At the HSE06-D3(BJ)//r2SCAN+rVV10 level, the reaction Al(CH3)3* → Al vacancy + Al(CH3)3(g) at a top Al atom (originally bonded to 5 F) on α-AlF3(11-20) surface (A = 1.39 nm² per surface cell) (remark: not checked against measurements; a state may be metastable; includes a rearrangement of the surface) shows an E_des of the etch product of 1.99 eV. According to HSE06-D3(BJ)//r2SCAN+rVV10, the reaction ZnCl2* → Zn vacancy + ZnCl2(g) at a top Zn atom (originally bonded to 4 F and 1 O) on fluorinated wz-ZnO(10-10), 11.9 F nm⁻² (A = 1.34 nm² per surface cell) (remark: not checked against measurements; a state may be metastable; the surface is metastable, as it has a lower form) has an E_des of the etch product of 2.39 eV.